r2SCAN+rVV10 gives the (0 1 0) surface of C20H24N2O14Rb2 (space group P-1) (H termination above 2 H) a Δz of surface H (positive away from the slab center) of 0.50 angstrom.
DFT-r2SCAN gives the (010) surface of γ-Y2Si2O7 (space group P21/c) (ending in O over O and Y) a Δz of surface O (positive away from the slab center) of -0.01 angstrom.